DFT results

Q: What does PBEsol on HSE06 geometries give for Sn on Si's site next to interstitial O in alpha-quartz SiO2 (P3221) (charge +2, spin 1, about C1 symmetry, nucleus: O with 2 Si at 1.61 to 1.62 Å, 2.82 Å from the atom with the most spin)?
A: The ¹⁷O Fermi contact term is -0.94 MHz, the anisotropic part b of the ¹⁷O hyperfine interaction (A∥ = a_iso + 2b) is -1.88 MHz, the ¹⁷O nuclear quadrupole coupling e²Qq/h is -5.06 MHz and the spin-up minus spin-down electron count in the atom's Voronoi cell is 0.020 electrons.

Task: estimate the r2SCAN on HSE06 geometries result for carbon on the oxygen site neighboring fluorine on the oxygen site in monoclinic hafnium dioxide (P21/c) (charge +2, spin 1/2, on the O site with 3 Hf at a mean 2.08 Å and the O site with 3 Hf at a mean 2.08 Å, about C1 symmetry, nucleus: O with 3 Hf at 2.05 to 2.13 Å, 2.77 Å from the atom with the most spin) (remark: in a test radical the isotropic part was over 25% off the all-electron value).
Answer: ¹⁷O Fermi contact term -8.16 MHz and anisotropic part b of the ¹⁷O hyperfine interaction (A∥ = a_iso + 2b) -3.75 MHz